Computed values

Ag₈MgAl₇O₁₆ (C2/m, No. 12); r²SCAN; density: 6.23 g/cm3; energy relative to the most stable decomposition products: 7 meV atom⁻¹; cohesive energy of the solid: 5.07 eV atom⁻¹; DOS at the Fermi level: 0.28 per eV per atom
Al2Se3 (Cc), carriers: holes; HSE06 with spin-orbit coupling where it matters, at 300 K; hole density-of-states effective mass (HSE06): 2.63 mₑ
Ba5Bi3 (P63/mcm), no spin; r2SCAN+rVV10; atomic volume: 44.4 A^3/atom
K₅Tl₃O (Immm, No. 71); r2SCAN+rVV10; density: 4.63 g/cm3; energy relative to the most stable decomposition products: -13 meV atom⁻¹; cohesive energy of the solid: 2.14 eV atom⁻¹
NiPt₁₇S₃₆ (P1̄, No. 2); HSE06+D3; ΔH_f: -0.41 eV atom⁻¹
alpha-NdIr₂Si₂; r²SCAN; modulus of elasticity in shear: 113 GPa; modulus of elasticity: 278 GPa
Na2BeI4 (I-42m), (101) surface; r2SCAN+rVV10; electron affinity (semilocal DFT): 2.16 eV; ionization potential (semilocal DFT): 6.75 eV
Mg₆Zn₇SnTe₇Se₇ (R3, No. 146), (213̄1) surface plane; r²SCAN; surface energy per unit area: 0.44 J/m^2
Mo₃ReC₂ (P6̄m2, No. 187); r²SCAN; ΔH_f: 0.02 eV atom⁻¹
NaBiS₂ (sodium bismuth sulfide) (C2/m, No. 12); r2SCAN+rVV10; modulus of elasticity in shear: 32 GPa; modulus of elasticity: 79 GPa
AlVO₄ (aluminum vanadate) (I4̄, No. 82); r2SCAN+U; ΔH_f: -2.75 eV atom⁻¹
CaBe₂Al₂N₄ (P4/m, No. 83), (1 0 0) surface plane; r²SCAN; surface energy per unit area: 1.52 J/m^2